Computed values

We ran ωB97M(2)//PBE0-D3(BJ) on the gas-phase reaction W(OEt)6 → WH(OEt)5 + MeCHO (remark: not checked against measurements) and found that its molar enthalpy of reaction, Δ_rH_m, at 298 K is 159.4 kJ mol⁻¹. When a Zr atom (in a molecule with no bond to the surface; bonded to 3 N and 5 C) of intact adsorbed ZrCp(NMe2)3 on amorphous SiO2 with a surface OH density of 4.1 nm⁻² (coverage = 0.69/nm2) is calculated with r²SCAN+rVV10 (remark: one small patch, and a learned potential made the glass; the surface is metastable, as it has a lower form; at best metastable, as a reacted form is lower), the shortest Zr-N bond distance is 2.03 Å, the longest Zr–N bond length is 2.14 Å, the shortest Zr-C bond distance is 2.52 Å, the longest Zr–C bond length is 2.54 Å and the height relative to the topmost heavy atom of the surface before adsorption is 2.1 Å. We ran LAK ΔSCF on r²SCAN geometries on an O atom (neighbours Ga at 1.86 Å (which has 4 O), Zn at 1.96 Å (4 O), Zn at 2.00 Å (4 O), Zn at 2.24 Å (4 O); 2.81 Å from the defect) at interstitial H (charge -1; as H on metal; nearest metals Zn at 1.6 Å, Ga at 2.0 Å, Zn at 3.0 Å, Zn at 3.1 Å and In at 3.2 Å) in amorphous InGaZnO4 with a low mass density of 5.53 g cm⁻³ (remark: not checked against measurements; a learned potential made the glass; usually not the lowest form at this charge; without the cell's charged background, about 0.2 eV higher per unit of positive charge) and found that its EB(O 1s) − ⟨EB(O 1s, defect-free film)⟩ is 0.17 eV. When the In + Cs system (two neutral atoms in free space) (positive sign corresponds to δ+ on Cs, lowest electronic state obtained) is calculated with scalar-relativistic r²SCAN, the μ at 0.35 Å separation is 5.43 D, the μ at 0.4 Å separation is 5.70 D, the μ at 0.45 Å separation is 1.37 D, the μ at 0.5 Å separation is 0.85 D, the μ at 0.6 Å separation is -0.62 D and the μ at 0.7 Å separation is 1.53 D.